Computed values

A Pt substitutional on Mg (Pt_{Mg}) in ordered Mg0.75Cd0.25Te [P-43m] (ordered alloy phase, chemical potential of platinum set to 0 eV and of magnesium to 0 eV, measured from their elemental values) was studied in r2SCAN+rVV10 with HSE06 band edges (remark: the defect may not keep this charge in a larger cell; an unsure finite-size correction; not checked against measurements), where its formation energy with Fermi level at valence band top (charge +3) equals 3.18 eV. Within r2SCAN+rVV10, the reaction Al(CH3)3(g) → Al(CH3)2* + CH3* (dissociative adsorption; Al(CH3)2 goes to the P atom and CH3 to the Ga atom) at the two atoms of one dimer (bare Ga and bare P) on clean GaP(001)-2×4 with mixed dimers (2.36 nm² cell) is found to have a zero-point correction to the adsorption energy before reaction of 0.07 eV and a zero-point correction to the reaction energy (from the separated reactants to the product) of 0.05 eV. Within HISS, a Ga-site vacancy with H added, near the interface of Si3N4 on the polar faces of Al0.25Ga0.75N (within Al0.25Ga0.75N at 3.2 Å from interface 1, formed by Si3N4 and the metal-polar (0001) surface of Al0.25Ga0.75N) (remark: one site in one model; the defect moves or rebonds away from this site; includes a wider rearrangement of the stack; a broken-symmetry spin state; the same calculation in HSE06 missed its lab check) is found to have a transition level above valence band of Al0.25Ga0.75N (+4/+1) of 0.89 eV. fluorine interstitial in the subsurface region of Rh(110) (F: 1.6 at./nm², strongest-binding site ≤ 2.15 Å deep) was studied in BEEF-vdW on rescaled rev-vdW-DF2 geometries (remark: the same calculation in rev-vdW-DF2 missed its lab check on pure metals; a host atom moved far off its site), where its absorption energy (F taken from gaseous HF minus ½ H2, negative if exothermic) equals 3.85 eV and its energy relative to F on the surface equals 4.04 eV. Si-for-S substitution in a freestanding 1T-phase PtS2 monolayer was studied in HSE06 (remark: the same atoms are lower as another defect; a hybrid suits the metal reservoir poorly; a lower bound, as the guest's own compounds aren't counted; not checked against measurements), where its formation energy when neutral (Pt-rich, with Si from diamond-structure Si) equals 0.67 eV and its formation energy when neutral (S-rich, with Si from diamond-structure Si) equals 1.39 eV. Within r2SCAN ΔSCF on r2SCAN+rVV10 geometries, a Ti atom (in C6H18N3Ti; bonded to 3 N, and to O of the surface) of the adsorbed product of the step O-H* + Ti(NMe2)4 → O-Ti(NMe2)3* + HNMe2 on Ge(100)-(2×1) with every dimer capped by one OH and one H, the OH groups aligned on one side of the row (surface coverage 0.78 nm⁻²) (remark: not checked against measurements; the product may have lower forms; less sure, as electrons probably drifted into a level that the hole pulls down; less sure for a transition metal in a compound) is found to have a core-level Ti 2p3/2 binding-energy shift (relative to Ti bonded to 4 N in gaseous Ti(NMe2)4) of -0.21 eV and a final-state (screening) part of the Ti 2p3/2 shift (relative to Ti bonded to 4 N in gaseous Ti(NMe2)4) of -1.16 eV. Within r2SCAN+rVV10, a surface O atom (bonded to Si, and to Ti of the adsorbate; 0.3 Å below the adsorbate-free surface's top heavy atom) beside the adsorbed product of the step O-Ti(C5H5)(NMe2)2* + O3 → O-Ti(NMe2)2(C5H5O3)* (earlier: TiCp(NMe2)3 binds at O-H and loses NMe2 as HNMe2) on hydroxylated α-cristobalite SiO2(101) (single silanols, 4.9 OH/nm²) (surface coverage 0.61 nm⁻²) (remark: the product may have lower forms) is found to have a bond length O-Si of 1.61 Å and a bond length O-Ti (to the adsorbate) of 1.84 Å. Within r2SCAN, Al_Ga near the a-Al2O3/a-InGaZnO4 interface (1.1 Å into the amorphous InGaZnO4 from interface 1, at a site bonded to 4 O, Fermi level at the VBM of amorphous InGaZnO4, against fcc Al and α-Ga) (remark: one site in one model; not checked against measurements) is found to have a formation energy (charge +1) of -3.06 eV and a formation energy (charge 0) of -2.89 eV. the aqueous equilibrium [Ce(H2O)8]³⁺ + H2NSO3⁻ ⇌ [Ce(H2NSO3)(H2O)8]²⁺ (ligand, in any protonation state: sulfamate) was studied in r2SCAN-D4/SMD//B3LYP-D4 with no outer waters (remark: the same calculation in ωB97M-V/SMD missed its lab check; the method's mean absolute error on like measurements is 10.1 log units; Ce's f orbital was held fixed, which can move it by several kJ/mol), where its log10 of the binding constant at 25 °C equals 2.6. A Zn substitutional on Zr (Zn_{Zr}) in monoclinic zirconium(IV) oxide [P21/c] (charge -1, spin 1/2, about C1 symmetry, nucleus: O with 3 Zr at 2.15 to 2.24 Å and 1 Zn at 2.34 Å, 2.61 Å from the atom with the most spin) was studied in PBEsol on HSE06 geometries (remark: this charge is never the stable one), where its isotropic ¹⁷O hyperfine coupling a equals -5.11 MHz, its axial ¹⁷O hyperfine coupling b (A∥ = a + 2b) equals -8.45 MHz, its quadrupole coupling eQVzz/h of ¹⁷O equals -1.23 MHz and its net spin on the atom (in its Voronoi cell) equals 0.053 electrons. Sc on Hf's site next to Sr on Hf's site in HfZrO4 [Pc] (polar orthorhombic phase, Hf and Zr in alternate (001) planes, charge 0, spin 1/2, about C1 symmetry, nucleus: O with 2 Hf at 2.04 to 2.13 Å and 1 Zr at 2.16 Å, 4.56 Å from the atom with the most spin) was studied in r2SCAN on HSE06 geometries (remark: a lower, rearranged state exists; in a test radical the isotropic part was over 25% off the all-electron value), where its isotropic ¹⁷O hyperfine coupling a equals -4.00 MHz and its axial ¹⁷O hyperfine coupling b (A∥ = a + 2b) equals -3.96 MHz. A Zn atom (neighbours O at 1.92, 1.94, 1.99 and 2.05 Å; nearest metal Zn at 2.72 Å; 4.99 Å from the defect) at an O vacancy holding one H (charge 0; as H on metal; the missing O was bonded to 1 Ga and 3 Zn; nearest metals Ga at 1.7 Å, Zn at 2.0 Å, Zn at 2.8 Å, Zn at 3.1 Å and Ga at 3.5 Å) in amorphous Ga-Zn oxide (Ga:Zn = 1:2) was studied in HSE06 on r2SCAN geometries (remark: a learned potential made the glass; the structure isn't a minimum in HSE06; it may ionize in a larger cell; this form is never the stable one in HSE06), where its net s spin on the atom (in its PAW sphere) equals 0.004 electrons, its net p spin on the atom (in its PAW sphere) equals 0.001 electrons and its net d spin on the atom (in its PAW sphere) equals 0.001 electrons. rutile GeO2 (P42/mnm) with W on 6.25% of the Ge sites (2.2×10²¹ cm⁻³) (periodic array of neutral dopants, at the undoped r2SCAN lattice, site symmetry mmm, no spin-orbit coupling) was studied in TASK on r2SCAN geometries (remark: not checked against measurements; another form is close in energy, and other methods may prefer it), where its mean energy of the majority-spin W d level in the conduction band (above the valence band edge) equals 3.96 eV, its bottom of the majority-spin W d level in the conduction band (above the valence band edge) equals 3.91 eV, its top of the majority-spin W d level in the conduction band (above the valence band edge) equals 3.99 eV, its filling of the majority-spin W d level in the conduction band equals 0.0 % and its share on W of the majority-spin W d level in the conduction band equals 77 %. the pre-reaction complex for the gas-phase abstraction reaction Al(C2H5)3 + NH2 → Al(C2H4)(C2H5)2 + NH3 (in the doublet electronic state) was studied in ωB97X-D3(BJ), where its entropy at 298 K and 1 bar relative to the separated reactants equals -130.6 J/(mol K), its Al-N distance (additional bond between the two reactants) equals 1.79 Å, its Al-N Mayer bond order (additional bond between the two reactants) equals 1.16, its total Hirshfeld charge on the first reactant's atoms equals 0.22 e and its net spin population on the first reactant's atoms equals 0.95. A Mg–Si defect pair (Mg_{Si}–Si_{C}) in 4H-carborundum [P63mc] (4H polytype, charge +3, spin 1/2, on the quasi-cubic site of C and the quasi-cubic site of Si, about Cs symmetry, nucleus: Si with 3 C at 1.83 to 1.91 Å and 1 Mg at 2.37 Å, with the most spin, mean of 2 alike) was studied in DD-PBE0 on HSE06 geometries, where its net spin on the atom (in its Voronoi cell) equals 0.246 electrons. Within optB88-vdW//rev-vdW-DF2, the reaction Ru(C6H6)(chd)* → Ru(cyclo[CH2CHCHCHCHCH])(C6H6)* + H* on Ru(10-15) precovered with 5.9 O per nm² (1.69 nm² cell, chd: 1,3-cyclohexadiene) (remark: the same calculation in rev-vdW-DF2 missed its lab check on clean surfaces' barriers; the barrier may be far too high, as the path may not begin at the reactant's lowest pose; the layer rearranges into a higher form than its reference, and a lower one may exist; the search may have missed a lower arrangement of the layer; the barrier may be too low, as DFT didn't follow the whole path; the clean surface's value is doubtful) is found to have an energy of the transition state less that on the clean surface, both relative to the gas of 0.70 eV. A Sc–vacancy defect pair (Sc_{Ga}–V_{Ga}) in wurtzite gallium mononitride [P63mc] (charge -2, spin 1/2, about C1 symmetry, nucleus: Sc with 4 N at 1.94 to 2.17 Å, part of the defect, 4.59 Å from the atom with the most spin) was studied in PBEsol on HSE06 geometries, where its net spin on the atom (in its Voronoi cell) equals 0.002 electrons. Within r2SCAN+rVV10, the etch step *GeCl2 + HCl(g) → *GeCl2-Cl + H (on 1 O) (HCl splitting its H-Cl bond; once the site has reacted with 2 HCl) on pristine rutile GeO2(110) (supercell cross-section 1.07 nm²) (remark: not checked against measurements; sensitive to the slab's thickness) is found to have an activation barrier (from the adsorbed state) of 1.18 eV, a transition-state energy (relative to the separated reactants) of 0.63 eV and an overall barrier (largest rise from any state to a later one) of 1.18 eV. Within RPBE ΔSCF on r2SCAN+rVV10 geometries, an O atom (bonded to C, and to 3 Mo of the surface) of intact adsorbed Ru(acac)3 on bare Mo(110) surface (surface coverage 0.65 nm⁻²) (remark: not checked against measurements; partly dissociated, with a bond stretched by over 18%; at best metastable, as a reacted form is lower) is found to have a core-level O 1s binding-energy shift (relative to O bonded to 2 H in gaseous H2O, after adding the adsorbate-free surface's work function) of -3.39 eV. An O atom (bonded to 3 In; 3.09 Å from the defect) at interstitial H (charge -1; as H on metal; nearest metals Zn at 1.7 Å, In at 2.2 Å, In at 2.4 Å, Zn at 3.1 Å and In at 3.1 Å) in amorphous In-Zn-O with In:Zn = 5:1 was studied in r2SCAN (remark: such values missed their lab check; a learned potential made the glass; usually not the lowest form at this charge; includes a lasting rearrangement of the glass), where its quadrupole coupling C_Q of ¹⁷O equals 4.59 MHz and its field-gradient asymmetry η equals 0.65. the aqueous half-reaction [WO2Cl(OH)2(H2O)]⁻ + e⁻ ⇌ [WOCl(OH)4]²⁻ was studied in r2SCAN-D4/SMD//B3LYP-D4 with no outer waters and a literature proton hydration energy (remark: the same calculation in ωB97M-V/SMD missed its lab check; the method's mean absolute error on like measurements is 0.26 V), where its standard reduction potential vs SHE equals -1.59 V. interstitial H near the interface of amorphous HfO2 on amorphous SiO2 (4.0 Å into the amorphous HfO2 from interface 1, bonded to 1 O at charge +2, bonded to 3 Hf at charge -1) was studied in HSE06 (remark: one site in one model; the H stays a proton, with its electrons on the stack's own atoms), where its net spin moment (charge state 0) equals 1 μB, its length of the H atom's shortest bond, to O (charge state 0) equals 1.009 Å, its intrinsic atomic orbital (IAO) charge of the H atom (charge state 0) equals 0.29 e and its largest Hirshfeld spin of one atom, on Hf (charge state 0) equals 0.28 μB. Within r2SCAN+rVV10, Sn(NMe2)4/bare Ti(0001) (coverage 0.84 per nm², reacted: split into SnC2H6N (on Ti), C2H5N (on Ti), 3 × H (on Ti), C2H6N (on Ti) and C2H4N (on Ti), 3 Sn-N and 3 C-H bonds opened) (remark: may include a change of the slab's magnetic state; the slab's magnetism is unchecked; the slab's magnetism is probably much exaggerated) is found to have a work function change on adsorption of -1.26 eV and a magnitude of the adsorbate's Hirshfeld spin moment of 0.37 μB. Within harmonic transition-state theory on optB88-vdW//rev-vdW-DF2, the reaction Hf(CH3)2(Cp)* → Hf(CH3)(Cp)* + CH3* on Hf/N-terminated HfN(100) (remark: the same calculation in rev-vdW-DF2 missed its lab check on barriers; the saddle has no imaginary mode on a rigid slab) is found to have a log10 of the forward rate constant in s⁻¹ (200 °C) of 5.8, a log10 of the forward rate constant in s⁻¹ (300 °C) of 7.0, a log10 of the forward rate constant in s⁻¹ (400 °C) of 7.8 and a log10 of the backward rate constant in s⁻¹ (300 °C, per site at unit coverages) of 6.9. A W–Zr defect pair (W_{Hf}–Zr_{Hf}) in monoclinic hafnium(IV) oxide (charge 0, spin 1, about C1 symmetry, nucleus: O with 1 W at 2.13 Å and 3 Hf at 2.14 to 2.25 Å, 2.13 Å from the atom with the most spin) was studied in DD-PBE0 on HSE06 geometries, where its isotropic ¹⁷O hyperfine coupling a equals -0.36 MHz, its axial ¹⁷O hyperfine coupling b (A∥ = a + 2b) equals -2.63 MHz, its quadrupole coupling eQVzz/h of ¹⁷O equals -1.94 MHz and its net spin on the atom (in its Voronoi cell) equals 0.058 electrons. Within PBEsol on HSE06 geometries, a N–Zr defect pair (N_{O}–Zr_{La}) in A-type lanthanum sesquioxide (charge +3, spin 1/2, on the O site with 4 La at a mean 2.39 Å, about C1 symmetry, nucleus: La with 6 O at 2.33 to 2.74 Å and 1 N at 2.57 Å, 2.57 Å from the atom with the most spin) (remark: the isotropic part lacks core polarization) is found to have an isotropic ¹³⁹La hyperfine coupling a of -7.89 MHz and an axial ¹³⁹La hyperfine coupling b (A∥ = a + 2b) of 1.64 MHz. La migration by the vacancy mechanism in OsAl [Pm-3m] (on Al's site, paired with a vacancy of Al) was studied in PBEsol on r2SCAN geometries (remark: not checked against measurements; in the lowest pair an atom of Os has filled the Al vacancy and left its own site empty), where its solute-vacancy binding energy (positive if they attract) equals 1.23 eV. Within DD-r2SCAN, a W substitutional on Al (W_{Al}) in alpha-aluminum(III) oxide [R-3c] (spin magnetic moments of 0 and 1 μB in charge states -3 and -4, respectively) (remark: one charge is never the lowest (negative U); an unsure charge correction; a lower state was found) is found to have a transition level above valence band (-3/-4) of 8.45 eV and a transition level below conduction band (-3/-4) of 1.70 eV. A freestanding (110) thin film (t = 0.95 nm) of AlSc [Pm-3m] (4-layer slab) was studied in RPBE on rescaled r2SCAN geometries (remark: this method missed its lab check on elements' work functions), where its work function equals 3.34 eV. P substituting for Al at the coincidence interface of Al3Sc(111) with Ti-terminated TiN(111) (area per solute 0.87 nm², supercell with 1:4 surface cells, rotation angle 0°, in-plane strains in TiN of -3.4% and -3.4%) was studied in r2SCAN (remark: not checked against measurements; an idealized interface, with no sites tried inside the TiN), where its segregation energy from a substitutional site in bulk Al3Sc (negative if bound) (most stable site) equals -0.67 eV. Within r2SCAN ΔSCF, a Zn atom (neighbours O at 1.93, 1.95 and 1.98 Å; H at 1.87 Å; nearest metal Zn at 2.91 Å; 1.87 Å from the defect) at interstitial H (charge -1; as H on metal; nearest metals Zn at 1.9 Å, In at 1.9 Å, Zn at 1.9 Å, Zn at 3.2 Å and Zn at 3.2 Å) in amorphous In-Zn-O with In:Zn = 1:2 (remark: not checked against measurements; a learned potential made the glass; usually not the lowest form at this charge; includes a lasting rearrangement of the glass; without the cell's charged background, about 0.2 eV higher per unit of positive charge) is found to have a core-level Zn 2p binding-energy shift (relative to its element's mean in the defect-free film) of 0.24 eV. Within transition-state theory with Eckart tunneling on CCSD(T)//ωB97X-D3(BJ), the gas-phase reaction between Pt(CH3)2(CO)2 and SiCl2 yielding the insertion product Pt(SiCl2CH3)(CH3)(CO)2 (remark: the same calculation in ωB97M-V missed its lab check on rates; overstated, as the saddle lies below the reactants; may be far slower at low pressure; its basis overbinds saddles with such heavy atoms, so the barrier is probably too low) is found to have a log10 of the rate constant in cm³ molecule⁻¹ s⁻¹ (100 °C, high-pressure limit) of -13.9, a log10 of the rate constant in cm³ molecule⁻¹ s⁻¹ (200 °C, high-pressure limit) of -14.2, a log10 of the rate constant in cm³ molecule⁻¹ s⁻¹ (300 °C, high-pressure limit) of -14.4 and a log10 of the rate constant in cm³ molecule⁻¹ s⁻¹ (400 °C, high-pressure limit) of -14.5.